First-principles data

formula & system & method & remark & result \\
\hline
amorphous SiO2 of ordinary density, built by bond switching & reaction Si-O + HF → Si-F + H-O of one molecule with one Si-O bond, at one 1.64 Å bond picked for a low transition state, with the attacked Si bonded to 4 O, and the leaving O to 2 Si at an angle of 129° to the bond, before the molecule comes & r2SCAN+rVV10 & the glass is a bond-switching model & QTAIM charge of the attacked Si center 3.26 e; partial charge (Bader) on the leaving O -1.63 e \\
Si27C18O45H54 model of porous organosilicate glass (SiCOH) with two methyls for every three silicon atoms & reaction Si-CH3 + NH3 → Si-NH2 + CH4 of one molecule with one Si-CH3 bond, at one 1.84 Å bond picked as typical, with the attacked Si bonded to 3 O and 1 C, and the leaving C to 3 H and 1 Si at angles of 111°, 111° and 112° to the bond, in the product & r2SCAN+rVV10 & the glass is a bond-switching model & QTAIM charge of the attacked Si center 3.24 e; QTAIM charge of the molecule's N atom -1.61 e \\
amorphous Si40O40N18C10H14 cell representing SiOCN with 11 at.% H & reaction Si-N + HF → Si-F + H-N of one molecule with one Si-N bond, at one 1.72 Å bond picked as typical, with the attacked Si bonded to 2 O and 2 N, and the leaving N to 3 Si at angles of 122° and 127° to the bond, with the molecule beside it, before it reacts & r2SCAN+rVV10 & the glass is a bond-switching model & QTAIM charge of the attacked Si center 3.18 e; partial charge (Bader) on the leaving N -2.30 e; QTAIM charge of the molecule's F atom -0.80 e; net Bader charge on the transferring H 0.76 e \\
organosilicate glass (SiCOH) with one methyl group to three Si (modelled as Si30C10O55H30) & reaction Si-CH3 + H2O → Si-OH + CH4 of one molecule with one Si-CH3 bond, at one 1.83 Å bond picked as typical, with the attacked Si bonded to O at 1.61, O at 1.63, O at 1.65 and C at 1.83 Å, and the leaving C to 3 H and 1 Si at angles of 110°, 111° and 112° to the bond, in the product & r2SCAN+rVV10 & the glass is a bond-switching model & QTAIM charge of the attacked Si center 3.26 e; QTAIM charge of the molecule's O atom -1.44 e \\